Q: What does MS2 give for Sb (antimony) (Pm-3m, #221) (remark: doubtful)?
A: The density of electronic states g(E) within roughly 0.2 eV on either side of the Fermi level is 0.486 states/eV per atom and the energy relative to the R-3m phase is 41.16 meV per atom.

Q: What does DFT-r2SCAN give for TaWS<sub>4</sub> (P-6m2, #187) (+2% (0001) biaxial strain, out-of-plane dimension fixed)?
A: The density of electronic states g(E) within roughly 0.2 eV on either side of the Fermi level is 0.397 states/eV per atom.

Task: estimate the DFT-PBEsol result for cubic SrVO3 (Pm-3m) (+1.2% biaxial strain in the (110) plane).
Answer: density of electronic states g(E) within roughly 0.2 eV on either side of the Fermi level 0.320 states/eV per atom, largest local spin magnetic moment μ<sub>spin</sub> 0.000 μ_B, E<sub>strain</sub> 3.646 meV per atom and direction-averaged in-plane stress σ<sub>ip</sub> (positive for tension) 4.590 GPa

Q: What does DFT-PBE give for FeRuCo<sub>2</sub>Ni<sub>2</sub> (Pm, #6)?
A: The density of electronic states g(E) within roughly 0.2 eV on either side of the Fermi level is 1.338 states/eV per atom, the electron spin polarization in an energy window around E<sub>F</sub> is -27.45 % and the largest local spin magnetic moment μ<sub>spin</sub> is 2.378 μ_B.

Task: estimate the PW91 result for a sheet of HfSnSe4.
Answer: density of electronic states g(E) within roughly 0.2 eV on either side of the Fermi level 0.191 states/eV per atom

Task: estimate the DFT (LDA) result for AlB2-type zirconium diboride.
Answer: density of electronic states g(E) within roughly 0.2 eV on either side of the Fermi level 0.103 states/eV per atom

Q: What does DFT (LDA) give for YNiAl (P-62m, #189)?
A: The density of electronic states g(E) within roughly 0.2 eV on either side of the Fermi level is 0.793 states/eV per atom.

Task: estimate the DFT-r2SCAN result for Co3In2O2 (R-3m).
Answer: density of electronic states g(E) within roughly 0.2 eV on either side of the Fermi level 0.601 states/eV per atom, electron spin polarization in an energy window around E<sub>F</sub> -72.80 % and largest local spin magnetic moment μ<sub>spin</sub> 0.261 μ_B

Q: What does vdW-DF-cx give for CrNbCSi (R3m, #160) (under biaxial strain of -0.8% in the (0001) plane)?
A: The density of electronic states g(E) within roughly 0.2 eV on either side of the Fermi level is 0.920 states/eV per atom, the mean Fermi speed is 2.672 10⁵ m/s, the electron spin polarization in an energy window around E<sub>F</sub> is -9.84 % and the largest local spin magnetic moment μ<sub>spin</sub> is 0.257 μ_B.

Task: estimate the DFT-PBE result for CsCl-type cobalt aluminide.
Answer: density of electronic states g(E) within roughly 0.2 eV on either side of the Fermi level 0.408 states/eV per atom and mean Fermi speed 3.248 10⁵ m/s

Q: What does PBE+rVV10L give for CoNi<sub>3</sub>Ge<sub>2</sub>Si<sub>2</sub> (P4mm, #99) (uniaxially strained by -0.8% along [001])?
A: The density of electronic states g(E) within roughly 0.2 eV on either side of the Fermi level is 0.224 states/eV per atom.

Q: What does DFT-PBE give for RhPd<sub>2</sub> (C2/m, #12) (uniaxial [100] strain of -2.25%, laterally clamped)?
A: The density of electronic states g(E) within roughly 0.2 eV on either side of the Fermi level is 1.927 states/eV per atom, the E<sub>strain</sub> is 7.575 meV per atom and the uniaxial stress σ (positive in tension) is -7.696 GPa.

Q: What does DFT-PBE give for Hf<sub>2</sub>CoNi<sub>2</sub>Si<sub>4</sub> (Imm2, #44) (pressurized to 10 GPa)?
A: The density of electronic states g(E) within roughly 0.2 eV on either side of the Fermi level is 0.456 states/eV per atom.

Task: estimate the DFT-PBEsol result for Mn<sub>3</sub>InC (Pm-3m, #221).
Answer: density of electronic states g(E) within roughly 0.2 eV on either side of the Fermi level 0.874 states/eV per atom, electron spin polarization in an energy window around E<sub>F</sub> -35.88 %, largest local spin magnetic moment μ<sub>spin</sub> 1.474 μ_B, orientationally averaged unscreened plasma frequency 3.302 eV and directionally averaged resistivity–mean free path product 11.54 10⁻¹⁶ Ω m²

Task: estimate the DFT-PBEsol result for ZrVW (Imma, #74) (under biaxial strain of +2.4% in the (010) plane).
Answer: density of electronic states g(E) within roughly 0.2 eV on either side of the Fermi level 1.275 states/eV per atom

Task: estimate the r2SCAN+rVV10 result for PbGe<sub>2</sub>C (P3m1, #156).
Answer: density of electronic states g(E) within roughly 0.2 eV on either side of the Fermi level 0.457 states/eV per atom and mean Fermi speed 6.689 10⁵ m/s